Formula	Space group	System	Functional	Remark	Result
InS	No. 58	-	PET-OMAD-S (machine-learned potential)	-	arithmetic mean of the Voigt and Reuss shear moduli 20.28 GPa; VRH-averaged elastic modulus E 50.22 GPa; Poisson's ratio (Hill) 0.238; speed of sound (longitudinal, polycrystalline) 3.341 km s⁻¹; v_t (polycrystal) 1.958 km s⁻¹; θ_D from elastic constants 227.1 K
La2MgZnN	P4/mmm	at 3 GPa	LDA	-	average DOS within approximately ±0.2 eV of the Fermi level 0.671 states/eV per atom
MoWS6	P4/n	-	PBEsol	doubtful: it relaxed to a cell whose proportions differ from the given one's by over 8%	average volume per atom 23.9 Å³/atom
MgCdHg2Te4	No. 8	-	LDA	-	average volume per atom 33.6 Å³/atom
TiTa4Mo	No. 12	-	GAM	-	average DOS within approximately ±0.2 eV of the Fermi level 1.259 states/eV per atom
SnPb2SSeTe	No. 38	-	r²SCAN	-	average volume per atom 30.1 Å³/atom
Cu4SnGeS6	No. 8	+1% equibiaxial strain in (100)	PET-OMat-S (machine-learned potential)	-	average volume per atom 19.9 Å³/atom
SrVF6	No. 166	+2% equibiaxial strain in (11-20)	PBEsol	-	lowest q = 0 optical phonon frequency ν_opt (minus sign if imaginary) 18.67 cm-1
MgLu2HfO6	No. 148	-	r²SCAN	-	ρ 8.623 g/cc; ⟨d_NN⟩ 2.105 Å; lattice parameter along the a axis 5.545 Å; c lattice constant 14.07 Å; mean distance d_avg of the 3 nearest atoms from the Lu site 2.167 Å
MnCo2Zn4	No. 166	constrained to the MnCo2Al4 lattice	r²SCAN	doubtful: the cells may differ in a second way, such as a distortion that only some of them made, so their differences needn't come from the stated change	⟨d_NN⟩ 2.473 Å; average first-shell bond length around the Zn site 2.653 Å
WPt2	No. 139	-	PBEsol	-	average volume per atom 15.3 Å³/atom
PtPdCo4	No. 216	-	r²SCAN	-	ρ 11.97 g/cc; ⟨d_NN⟩ 2.495 Å; lattice parameter along the a axis 6.680 Å; mean Co–neighbor distance (6 nearest neighbors) 2.362 Å
AlGeO3	P-31m	-	BLYP	-	hole effective mass (harmonic mean over directions) 0.675 m0
Hf3TiRh4Sb4	No. 215	-	PET-OMat-S (machine-learned potential)	-	average volume per atom 20.5 Å³/atom
Pt5Sn	P-62m	-	HSEsol	-	average volume per atom 15.5 Å³/atom
MoAu6Al	P4/mmm	-	PET-OMat-S (machine-learned potential)	not the ground state	second-order elastic constant C44 10.71 GPa; Poisson's ratio (Hill) 0.462; speed of sound (longitudinal, polycrystalline) 2.998 km s⁻¹; v_t (polycrystal) 0.795 km s⁻¹; θ_D from elastic constants 104.0 K
SrAu5	P6/mmm	-	LDA	-	formation energy -0.45 eV/atom
CaSnN2	No. 122	-	PET-OMat-S (machine-learned potential)	doubtful: it relaxed to a cell whose proportions differ from the given one's by over 8%	arithmetic mean of the Voigt and Reuss shear moduli 34.52 GPa; VRH-averaged elastic modulus E 90.90 GPa; second-order elastic constant C11 188.5 GPa; second-order elastic constant C12 66.64 GPa; second-order elastic constant C13 79.47 GPa; second-order elastic constant C33 68.66 GPa
GaB2P2Sb	No. 156	at 10 GPa	r²SCANh	-	calculated band gap E_g 0.63 eV
Ti3MoWAl	No. 139	-	r²SCAN	-	average DOS within approximately ±0.4 eV of the Fermi level 0.959 states/eV per atom; ω_max(Γ) of the simulation cell 336.4 cm-1; mixing energy relative to Ti3Mo2Al and Ti3W2Al in the P4/mmm structure 2.003 meV/atom
Hf2NbSe2Te4	No. 156	-	HSE12s	-	calculated band gap E_g 0.00 eV
SrZnOTe	No. 186	-0.75% equibiaxial strain in (10-10)	PBEsol	-	lowest q = 0 optical phonon frequency ν_opt (minus sign if imaginary) 42.76 cm-1; one-third of the trace of the high-frequency dielectric tensor 6.215; polarization-averaged long-wavelength refractive index 2.493
In5GaAs3PSb2	No. 1	+2.4% equibiaxial strain in (010), other strain components zero	r²SCAN+D3(BJ)-ATM	-	calculated band gap E_g 0.00 eV
TlKHgTe	No. 216	-	AM05	-	calculated band gap E_g 1.24 eV
TiV3NiZn	No. 139	-	r²SCAN	doubtful: the cell and its end members may not have kept one structure	mixing energy relative to Ti4NiZn and V4NiZn in the P4/mmm structure 57.52 meV/atom
HfZrV2Si2	No. 107	-	r²SCAN	-	formation energy -0.78 eV/atom
AsTe3	No. 123	-	HSE06	-	calculated band gap E_g 0.00 eV
VNbGe4	No. 12	-	HSE06	without LO-TO splitting	highest phonon wavenumber at q = 0 (without LO–TO splitting) 263 cm-1
Cd4ZnTe5	Imm2	-	PBEsol	-	formation energy -0.38 eV/atom
RbKLiBi	No. 11	-	MS0	-	average volume per atom 39.3 Å³/atom
Fe2Co3Ge	P-3m1	-	HSE06	-	calculated band gap E_g 0.00 eV
Ca2CuS3	No. 71	-	SevenNet-l3i5 (machine-learned potential)	-	lowest q = 0 optical phonon frequency ν_opt (minus sign if imaginary) 77.80 cm-1